Formula	Space group	Case	Theory	Remark	Result
Σ19 (116)[1-10] symmetric tilt grain boundary in rock-salt MgO	-	-	DFT-HSE06	from thin grains and few k-points, so it can be tenths of an eV off	theoretical gap energy E_g 4.17 eV; highest occupied level relative to the bulk VBM 0.71 eV; lowest unoccupied level minus the bulk CBM -1.65 eV
magnesium fluoride (MgF₂)	P4₂/mnm, No. 136	(001) cleavage, rutile phase, mixed Mg/F termination on both faces, cut through a 1.52 Å interlayer gap	DFT-r2SCAN	on a k-mesh that may miss the band edges	theoretical bandgap at a rigid opening displacement of 0.15 Å 8.01 eV; theoretical bandgap at a rigid opening displacement of 0.3 Å 7.87 eV; theoretical bandgap at a rigid opening displacement of 0.45 Å 7.67 eV; theoretical bandgap at a rigid opening displacement of 0.49 Å 7.60 eV; theoretical bandgap at a rigid opening displacement of 0.6 Å 7.42 eV; theoretical bandgap at a rigid opening displacement of 0.8 Å 7.07 eV
free-standing monolayer PdS2 (pentagonal)	-	-	dielectric-dependent range-separated hybrid r²SCAN	-	theoretical forbidden energy gap 2.76 eV
Si	Fd-3m	cleavage through a sheet of interstitial H in the (111) plane, 15.61 H per nm² or 2 per primitive cell of the plane, neutral cell, cut between atomic planes 2.36 Å apart	DFT-r2SCAN	the guests by themselves already part the crystal; on a k-mesh that may miss the band edges	theoretical bandgap at a rigid opening displacement of 2.2 Å 1.05 eV
the (-111) twin boundary in monoclinic ZrO2	-	-	DFT-r2SCAN	from thin grains and few k-points, so it can be tenths of an eV off; the two grains' band edges are offset, which narrows the gap; may depend on the cell's size	theoretical gap energy E_g 4.15 eV
Σ17 (410)[001] symmetric tilt grain boundary in rutile TiO2	-	-	DFT-HSE06	from thin grains and few k-points, so it can be tenths of an eV off; the two grains' band edges are offset, which narrows the gap; may depend on the cell's size	theoretical gap energy E_g 2.86 eV; highest occupied level relative to the bulk VBM -0.16 eV; lowest unoccupied level minus the bulk CBM 0.05 eV
aluminum nitride (AlN)	P6₃mc, No. 186	wurtzite, uniaxial tension along [2-1-13], all other stress components relaxed	HSE06 on r²SCAN geometries	on a coarse k-mesh that may miss the band edges	band gap at the r2SCAN maximum stress 3.44 eV
indium phosphide (InP)	F-43m, No. 216	stretched along [100], otherwise unconstrained	HSE06 on r²SCAN geometries	on a coarse k-mesh that may miss the band edges	band gap at the r2SCAN maximum stress 0.00 eV
silicon carbide (SiC)	P6₃mc, No. 186	4H polytype, pure shear stress on the (0001) plane in the [1-100] direction	DFT-r2SCAN	on a k-mesh that may miss the band edges	theoretical band gap at 17.5% shear strain 0.97 eV; theoretical band gap at 21% shear strain 0.58 eV; theoretical band gap at 24.5% shear strain 0.22 eV; theoretical band gap at 28% shear strain 0.00 eV; theoretical band gap at 28.9% shear strain 0.00 eV; theoretical band gap at 29.3% shear strain 0.00 eV
antimony telluride (Sb₂Te₃)	R-3m, No. 166	(0001) cleavage, tetradymite structure, cut between atomic planes 2.98 Å apart, with Te outermost on both sides	r²SCAN+rVV10	on a k-mesh that may miss the band edges	theoretical bandgap at a rigid opening displacement of 0.15 Å 0.33 eV; theoretical bandgap at a rigid opening displacement of 0.3 Å 0.37 eV; theoretical bandgap at a rigid opening displacement of 0.45 Å 0.41 eV; theoretical bandgap at a rigid opening displacement of 0.6 Å 0.44 eV; theoretical bandgap at a rigid opening displacement of 0.8 Å 0.47 eV; theoretical bandgap at a rigid opening displacement of 0.96 Å 0.49 eV
TaAs	I41md	free-standing 0.45 nm thick (112) film, 4 atomic layers, unlike faces with the top one Ta-terminated	DFT-r2SCAN	-	theoretical electronic band gap 0.17 eV
(411) twin boundary in rutile SnO2	-	-	DFT-HSE06	from thin grains and few k-points, so it can be tenths of an eV off; the two grains' band edges are offset, which narrows the gap; a lower structure may exist	theoretical gap energy E_g 2.16 eV; highest occupied level relative to the bulk VBM 0.58 eV; lowest unoccupied level minus the bulk CBM -0.10 eV
Σ5 (001) twist grain boundary in diamond-cubic C	-	-	DFT-HSE06	from thin grains and few k-points, so it can be tenths of an eV off	theoretical gap energy E_g 5.19 eV; highest occupied level relative to the bulk VBM -0.39 eV; lowest unoccupied level minus the bulk CBM -0.57 eV
Si3N4	P63/m	β-Si3N4-type structure, in tension along [10-10], other stresses relaxed	DFT-r2SCAN	on a k-mesh that may miss the band edges	theoretical bandgap under a tensile strain of 21.9% 1.80 eV; theoretical bandgap under a tensile strain of 22.5% 1.74 eV
Σ21 (4-21)[11-2] symmetric tilt grain boundary in diamond-cubic Ge	-	-	DFT-r2SCAN	from thin grains and few k-points, so it can be tenths of an eV off	theoretical gap energy E_g 0.34 eV
free-standing monolayer 1T-SnS2	-	-	DFT-HSE06	-	theoretical forbidden energy gap 2.52 eV
lithium tantalate (LiTaO₃)	R3c, No. 161	structure type LiNbO₃, tensile axis ∥ [2-1-10], other σ_ij = 0	HSE06 on r²SCAN geometries	on a coarse k-mesh that may miss the band edges	band gap at the r2SCAN maximum stress 5.17 eV
gallium nitride (GaN)	P6₃mc, No. 186	ordered alloy with scandium at a site fraction x = 1/2 on the gallium sublattice, wurtzite-type, uncharged GaScN₂ cell in space group P3m1 with full (0001) monolayers of Sc, [0001] tensile loading with all other stresses relaxed to zero	DFT-r2SCAN	on a coarse k-mesh that may miss the band edges	bandgap between the highest occupied and lowest unoccupied states at the maximum of the r2SCAN stress–strain curve (zero if the guest species contributes free carriers) 1.92 eV
barium titanate (BaTiO₃)	P4mm, No. 99	tetragonal perovskite structure, in shear on (010) along [001], other stresses relaxed	HSE06 on r²SCAN geometries	in r2SCAN the structure is unstable, or nearly so, even before it's strained; on a coarse k-mesh that may miss the band edges	band gap at the r2SCAN maximum stress 3.79 eV
aluminum arsenide (AlAs)	F-43m, No. 216	sheared along [11-2] on (111), cell otherwise free to relax	HSE06 on r²SCAN geometries	on a coarse k-mesh that may miss the band edges	band gap at the r2SCAN maximum stress 0.00 eV
free-standing monolayer ZrNCl (β)	-	-	G0W0 from r²SCAN	-	theoretical forbidden energy gap 3.54 eV
the (-311) twin boundary in β-Ga2O3	-	-	DFT-HSE06	from thin grains and few k-points, so it can be tenths of an eV off; the two grains' band edges are offset, which narrows the gap	theoretical gap energy E_g 3.74 eV; highest occupied level relative to the bulk VBM 0.29 eV; lowest unoccupied level minus the bulk CBM -0.06 eV
free-standing monolayer 1T-PtSe2	-	-	dielectric-dependent range-separated hybrid r²SCAN	-	theoretical forbidden energy gap 2.47 eV
lithium niobate (LiNbO₃)	R3c, No. 161	LiNbO₃ prototype, fully relaxed shear in the (01-12)[01-1-1] slip system	HSE06 on r²SCAN geometries	on a coarse k-mesh that may miss the band edges	band gap at the r2SCAN maximum stress 4.55 eV
germanium telluride (GeTe)	R3m, No. 160	(11-20) cleavage, polar rhombohedral structure, cut between atomic planes 2.09 Å apart, with Ge and Te outermost on both sides	DFT-r2SCAN	on a k-mesh that may miss the band edges	theoretical bandgap at a rigid opening displacement of 0.15 Å 0.60 eV; theoretical bandgap at a rigid opening displacement of 0.3 Å 0.57 eV; theoretical bandgap at a rigid opening displacement of 0.45 Å 0.54 eV; theoretical bandgap at a rigid opening displacement of 0.6 Å 0.51 eV; theoretical bandgap at a rigid opening displacement of 0.8 Å 0.49 eV; theoretical bandgap at a rigid opening displacement of 1.05 Å 0.49 eV
free-standing monolayer WS2 (2H) under 4% biaxial tension	-	-	DFT-HSE06	-	theoretical forbidden energy gap 1.38 eV
gallium arsenide (GaAs)	F-43m, No. 216	tensile axis [100], superimposed isotropic tension held at 2 GPa, remaining stresses relaxed, with the hydrostatically expanded crystal as the stress and strain reference	DFT-r2SCAN	on a coarse k-mesh that may miss the band edges	band gap at the r2SCAN maximum stress 0.00 eV
Al2O3	R-3c	corundum-type structure, in biaxial tension in (11-20), equal strains in the plane, free along its normal	DFT-r2SCAN	past the first instability in r2SCAN; on a coarse k-mesh that may miss the band edges	band gap at the r2SCAN maximum stress 4.29 eV
free-standing monolayer 2H-WSe2	-	-	DFT-HSE06	-	theoretical forbidden energy gap 2.08 eV
gallium phosphide (GaP)	F-43m, No. 216	(110) cleavage, separated between two adjacent mixed Ga–P layers, originally 1.93 Å apart	DFT-r2SCAN	on a k-mesh that may miss the band edges	theoretical bandgap at a rigid opening displacement of 0.15 Å 1.86 eV; theoretical bandgap at a rigid opening displacement of 0.3 Å 1.81 eV; theoretical bandgap at a rigid opening displacement of 0.45 Å 1.74 eV; theoretical bandgap at a rigid opening displacement of 0.6 Å 1.66 eV; theoretical bandgap at a rigid opening displacement of 0.8 Å 1.52 eV; theoretical bandgap at a rigid opening displacement of 1.05 Å 1.32 eV
hafnium oxide (HfO₂)	P2₁/c, No. 14	monoclinic baddeleyite, a < b < c, β = 100°, under uniaxial compressive stress along [001]	DFT-r2SCAN	on a k-mesh that may miss the band edges	theoretical bandgap under a compressive strain of 10% 4.64 eV; theoretical bandgap under a compressive strain of 12% 4.24 eV; theoretical bandgap under a compressive strain of 14% 3.56 eV; theoretical bandgap under a compressive strain of 16% 2.91 eV; theoretical bandgap under a compressive strain of 16.5% 2.74 eV; theoretical bandgap under a compressive strain of 17% 2.58 eV
free-standing monolayer SnO	-	-	r²SCAN+rVV10 with spin–orbit coupling	-	theoretical forbidden energy gap 3.41 eV